Computed values

monoclinic ZrO2 [P21/c], N on O's site next to Sr on Zr's site, charge +2, spin 1/2, on the O site with 3 Zr at a mean 2.09 Å, about C1 symmetry, nucleus: Zr with 6 O at 2.07 to 2.20 Å and 1 N at 2.41 Å, 2.41 Å from the atom with the most spin by DD-PBE0 on HSE06 geometries (remark: the isotropic part is numerically unsure by about 3 MHz; the isotropic part lacks core polarization) → ⁹¹Zr isotropic hyperfine coupling constant 6.91 MHz